ordered IrAuGa1.5Al1.5 (space group Pm), +1.6% strain along [001], no Poisson relaxation / DFT-LDA / average DOS within approximately ±0.2 eV of the Fermi level 0.221 states/eV per atom / ΔE vs. the undeformed cell 2.863 meV/atom / longitudinal stress in uniaxial tension (+) or compression (−) 3.618 GPa
CoAg2Cu (space group P2/m), under biaxial strain of -1.6% in the (010) plane / GGA-PBEsol / average DOS within approximately ±0.2 eV of the Fermi level 0.940 states/eV per atom / average vF 2.874 10⁵ m/s / spin polarization near the Fermi level -69.48 % / largest single-site spin moment (m_max) 1.644 Bohr magnetons / ΔE vs. the undeformed cell 6.319 meV/atom
Ag4PdAuSn2 (space group Pm) / TPSS / average DOS within approximately ±0.2 eV of the Fermi level 0.308 states/eV per atom
PdAgSn2Al2 (space group P-6m2) / GGA-PBE / average DOS within approximately ±0.2 eV of the Fermi level 0.337 states/eV per atom
ordered CdS0.5Se0.5 (space group P4/mmm) / GGA-PBEsol (remark: doubtful) / average DOS within approximately ±0.2 eV of the Fermi level 0.117 states/eV per atom
VPtSe2Te2 (space group Pm) / PBE+D3(BJ) (remark: doubtful) / average DOS within approximately ±0.2 eV of the Fermi level 0.342 states/eV per atom / spin polarization near the Fermi level 49.38 %
TaMoSSe3 (space group P3m1), -2% biaxial strain in the (0001) plane / PBE+D3(BJ) / average DOS within approximately ±0.2 eV of the Fermi level 0.452 states/eV per atom / ΔE vs. the undeformed cell 12.14 meV/atom / average of the two in-plane principal stresses (tension taken as positive) -4.827 GPa
Ba2RuNbO6 (space group P4/mmm), +3% [110] uniaxial strain / DFT-LDA / average DOS within approximately ±0.2 eV of the Fermi level 0.433 states/eV per atom / spin polarization near the Fermi level -5.47 % / largest single-site spin moment (m_max) 0.366 Bohr magnetons
TiTaC2 (space group C2/m) / TPSS / average DOS within approximately ±0.2 eV of the Fermi level 0.290 states/eV per atom
C15 HfCo2 (space group Fd-3m), spin polarisation off / GGA-PBE / average DOS within approximately ±0.2 eV of the Fermi level 1.431 states/eV per atom / relative energy (reference: run with ferromagnetic initial moments) 5.83 meV per Co atom
AgCuAl (space group R3m), lattice parameters set to AgCuIn values / DFT-LDA (remark: doubtful) / average DOS within approximately ±0.2 eV of the Fermi level 0.333 states/eV per atom
TmHg (space group Pm-3m) / GGA-PBEsol / average DOS within approximately ±0.2 eV of the Fermi level 4.182 states/eV per atom / average vF 0.908 10⁵ m/s / spin polarization near the Fermi level -87.05 % / largest single-site spin moment (m_max) 1.280 Bohr magnetons
Mo2Cr2CN3 (space group P3m1), +1% biaxial strain in the (10-10) plane / r²SCAN (remark: doubtful) / average DOS within approximately ±0.2 eV of the Fermi level 0.467 states/eV per atom
TaTe2, 2D sheet / DFT-LDA / average DOS within approximately ±0.2 eV of the Fermi level 0.723 states/eV per atom
Zr2NbO6 (space group P-3m1) / DFT-LDA / average DOS within approximately ±0.2 eV of the Fermi level 0.667 states/eV per atom
IrCo5 (space group Amm2), under biaxial strain of -2% in the (100) plane / GGA-PBE / average DOS within approximately ±0.2 eV of the Fermi level 1.094 states/eV per atom / spin polarization near the Fermi level -30.07 % / largest single-site spin moment (m_max) 1.757 Bohr magnetons / ΔE vs. the undeformed cell 15.22 meV/atom / average of the two in-plane principal stresses (tension taken as positive) -10.80 GPa